With r2SCAN, we obtain for an O vacancy near the interface of SiO2 on Si0.5Ge0.5(001) strained to Si (0.1 Å into the Si0.5Ge0.5 from interface 2, at a site bonded to 2 Si) (remark: one site in one model; shallow levels aren't counted) a lowest-energy charge state over the entire Si0.5Ge0.5 bandgap of 0.00 e.